First-principles data

When the band of the Al-O stretch of OH bonded to Al (one mode per cell) at the reacting site after the step Al-O-H* + HfCl4 → Al-O-HfCl3* + HCl (earlier: AlMe3 monomer binds at O-H and loses Me as CH4, then H2O replaces the grafted group's Me with OH, releasing CH4 (twice)) on α-cristobalite SiO2(101) slab bearing 4.9 single silanols (≡Si-OH) per square nanometer of surface (1.6 nm² cell) is calculated with DFT (PBEsol) (remark: such values missed their lab check in r2SCAN+rVV10; the product may have lower forms; less sure, as it couples to atoms that were held), the band position (harmonic approximation) is 798 cm-1.